{"formula": "wurtzite AlN with 16.7% Ca and 16.7% Hf on the cation sublattice", "case": "(0001) thin film, in-plane biaxial strain -2%, one Al₃₂Ca₈Hf₈N₄₈ quasirandom supercell, homogeneous ferroelectric switching along the path through the planar h-BN-like configuration", "xc": "r2SCAN+rVV10", "volume per cation site at the transition state [Å³]": 22.00, "ratio of lattice constants c/a at the transition state": 1.505, "calculated energy gap (at the transition state) [eV]": 1.60}
{"formula": "α-cristobalite SiO2(101) with 4.9 single silanols per nm²", "case": "band of the antisymmetric C-H stretch of CH2 bonded to two C (one mode per cell) at the reacting site before the step O-Ru(EtCp)* + N2H4 → O-Ru(NHNH2)* + EtCpH (earlier: Ru(EtCp)(dmpd) binds at O-H and loses dmpd as Hdmpd; dmpd = 2,4-dimethylpentadienyl), 1.6 nm² cell", "xc": "rev-vdW-DF2", "mean length of the bonds involved in the stretch [Å]": 1.106}
{"formula": "fluorinated monoclinic HfO₂(-111) with a surface F density of 18.3 × 10¹⁴ cm⁻²", "case": "surface Hf atom (bonded to 3 O and 4 F, and to C of the adsorbate; 2.2 Å below the adsorbate-free surface's top heavy atom) beside intact adsorbed AlMe3, surface concentration Γ = 0.76 nm⁻²", "xc": "r2SCAN+rVV10", "remark": "the surface is metastable, as it has a lower form; partly dissociated, with a bond stretched by over 18%; at best metastable, as a reacted form is lower; a bond of the surface opens", "smallest bond length d(Hf–O) [Å]": 1.97, "distance from Hf to its farthest bonded O neighbor [Å]": 2.24, "smallest bond length d(Hf–F) [Å]": 2.17, "distance from Hf to its farthest bonded F neighbor [Å]": 2.29, "r(Hf_surf–C_ads) [Å]": 2.31}
{"formula": "reaction Co(tmeda)Cl2* → Co(CH3N(CH2)CH2CH2N(CH3)CH3)Cl2* + H* on Si-terminated CoSi2(111) precovered with 8.1 H per nm²", "case": "1.49 nm² cell, tmeda: tetramethylethylenediamine", "xc": "harmonic transition-state theory on RPBE//rev-vdW-DF2", "remark": "the layer has a lower arrangement that the search missed; the barrier may be far too high, as the path may not begin at the reactant's lowest pose; may be too fast, as any rise to the separated fragments isn't counted", "base-10 logarithm of the reaction probability per incident gas molecule at 300 °C, if not blocked by the layer": -22.6}
{"formula": "Si3Ge (P-4m2) with Pb on 12.5% of the Ge sites (1.5×10²¹ cm⁻³)", "case": "ordered alloy, periodic array of neutral dopants, at the undoped r2SCAN lattice, no spin-orbit coupling", "xc": "HSE06 on r2SCAN geometries", "remark": "not checked against measurements", "shift of the valence band maximum on doping, referenced to the host atomic cores [eV]": 0.106, "fraction of spectral weight preserved at the valence band edge [%]": 94, "Pb share of the VB edge [%]": 7.8, "host-core-aligned shift of the conduction band minimum (CBM) with doping [eV]": -0.111, "spectral weight retained by the conduction band edge [%]": 92, "lead character of the conduction band edge [%]": 9.9}
{"formula": "one S atom on freestanding graphene with a single-ring hole passivated by 6 H atoms, one on each rim atom", "xc": "rev-vdW-DF2 on r2SCAN+rVV10 geometries", "remark": "r2SCAN+rVV10 missed the one such barrier measured; a trap on the path costs more to leave; partly strain, at r2SCAN+rVV10's lattice constant", "sheet-crossing barrier Eb referenced to the landing site [eV]": 1.13}
{"formula": "GaN(10-10) with coadsorbed NH₂ and H, one on each first-layer Ga and N atom, respectively", "case": "Mo atom (bonded to 2 O and 2 Cl, and to 2 N of the surface) of intact adsorbed MoO2Cl2, surface concentration Γ = 1.01 nm⁻²", "xc": "PBEsol ΔSCF on r2SCAN+rVV10 geometries", "remark": "its lab check passed, but had no case like this; its calibration, in a metal, may not carry over; less sure, as electrons probably drifted into a level that the hole pulls down; functionals disagree widely; less sure for a transition metal in a compound", "BE(Mo 3d5/2) relative to E_vac of the surface prior to adsorption (single-line experimental calibration) [eV]": 235.67}
{"formula": "gaseous LaCl3(C2H4)", "case": "name: trichloro(ethylene)lanthanum", "xc": "G0W0@ωB97X-D3(BJ)//ωB97X-D3(BJ)", "remark": "not checked against measurements", "EB of occupied level 1 (numbered from the HOMO, degenerate levels grouped) [eV]": 11.1, "EB of occupied level 2 (numbered from the HOMO, degenerate levels grouped) [eV]": 11.5, "EB of occupied level 3 (numbered from the HOMO, degenerate levels grouped) [eV]": 12.0, "EB of occupied level 4 (numbered from the HOMO, degenerate levels grouped) [eV]": 12.6, "EB of occupied level 5 (numbered from the HOMO, degenerate levels grouped) [eV]": 14.7, "EB of occupied level 6 (numbered from the HOMO, degenerate levels grouped) [eV]": 16.6}